DFT-PBEsol gives Ba$_2$InO$_3$Br in P4/nmm, no. 129 (biaxially strained by -2% in the (001) plane) an energy relative to the unstrained structure of 7.588 meV per atom and an average of the two in-plane principal stresses (tension taken as positive) of -3.141 GPa.
DFT (LDA) predicts that Se$_4$O$_9$ in R$\bar{3}$, no. 148 (biaxially strained by -3% in the (0001) plane) has an energy relative to the unstrained structure of 15.61 meV per atom and an average of the two in-plane principal stresses (tension taken as positive) of -7.497 GPa.
MS2 gives BeZnS2 in R3m (+0.8% biaxial strain in the (0001) plane) an energy relative to the unstrained structure of 0.950 meV per atom and an average of the two in-plane principal stresses (tension taken as positive) of 1.461 GPa.
PET-OMAD-S (machine-learned potential) predicts that ScBiO$_3$ in Cc, no. 9 (biaxially strained by -1.5% in the (001) plane) has an energy relative to the unstrained structure of 2.838 meV per atom and an average of the two in-plane principal stresses (tension taken as positive) of -2.317 GPa.
GFN1-xTB (tight binding) gives GeSiC$_2$ in P$\bar{4}$m2, no. 115 (biaxially strained by +2.4% in the (001) plane, cell otherwise fixed) an energy relative to the unstrained structure of 17.12 meV per atom and an average of the two in-plane principal stresses (tension taken as positive) of 9.242 GPa.
DFT-r2SCAN predicts that ScAlN$_2$ in R3m, no. 160 (biaxially strained by +1% in the (0001) plane) has an energy relative to the unstrained structure of 2.463 meV per atom and an average of the two in-plane principal stresses (tension taken as positive) of 3.301 GPa.
DFT-PBEsol predicts that HgBe$_3$S$_3$Se in R3m, no. 160 (-1% [11$\bar{2}$0] uniaxial strain) has an energy relative to the unstrained structure of 0.560 meV per atom and a σ (uniaxial, tension positive) of -1.048 GPa.
PET-OMat-S (machine-learned potential) predicts that CoAlGe in P4/nmm (+2% biaxial strain in the (110) plane, other dimensions held) has an energy relative to the unstrained structure of 10.54 meV per atom and an average of the two in-plane principal stresses (tension taken as positive) of 5.539 GPa.
spline MEAM (force field) predicts that bcc tantalum (+1.2% [111] uniaxial strain) has an energy relative to the unstrained structure of 2.049 meV per atom and a σ (uniaxial, tension positive) of 2.934 GPa.
DFT-PBEsol gives KLa$_2$NbO$_6$ in C2/m, no. 12 (biaxially strained by +1.5% in the (010) plane) an energy relative to the unstrained structure of 4.159 meV per atom and an average of the two in-plane principal stresses (tension taken as positive) of 2.774 GPa.
HSE12 predicts that CaPd$_2$AsP$_3$ in Imm2, no. 44 (biaxially strained by +2.4% in the (001) plane, cell otherwise fixed) has an energy relative to the unstrained structure of 14.83 meV per atom and an average of the two in-plane principal stresses (tension taken as positive) of 4.716 GPa.
PET-OMat-S (machine-learned potential) predicts that alpha-germanium nitride (biaxially strained by +3.6% in the (11$\bar{2}$0) plane) has an energy relative to the unstrained structure of 32.32 meV per atom and an average of the two in-plane principal stresses (tension taken as positive) of 10.88 GPa.
DFT-r2SCAN gives Cs$_2$BaCaZnSe$_4$ in Cm, no. 8 (biaxially strained by +2% in the (010) plane) an energy relative to the unstrained structure of 2.662 meV per atom and an average of the two in-plane principal stresses (tension taken as positive) of 0.561 GPa.
DFT-PBEsol predicts that SnB$_2$TiO$_6$ in R$\bar{3}$, no. 148 (biaxially strained by -1.6% in the (11$\bar{2}$0) plane) has an energy relative to the unstrained structure of 4.022 meV per atom and an average of the two in-plane principal stresses (tension taken as positive) of -3.720 GPa.
PET-MAD-S 1.6 (machine-learned potential) predicts that Zn$_2$GaAl$_3$O$_8$ in R$\bar{3}$m, no. 166 (biaxially strained by +2.4% in the (0001) plane, cell otherwise fixed) has an energy relative to the unstrained structure of 15.27 meV per atom and an average of the two in-plane principal stresses (tension taken as positive) of 10.08 GPa.
DFT-r2SCAN predicts that CdSb-type zinc monoarsenide (-2.4% [010] uniaxial strain) has an energy relative to the unstrained structure of 4.384 meV per atom and a σ (uniaxial, tension positive) of -3.016 GPa.